compound & symmetry & system & theory & shortest Be–P separation, defect charge -1 [angstrom] & beryllium displacement from the lattice site in the -1 charge state [angstrom] \\
\hline
InAlP$_2$ & P$\bar{4}$m2 & Be incorporated on the In sublattice & r2SCAN meta-GGA & 2.25 & 0.01 \\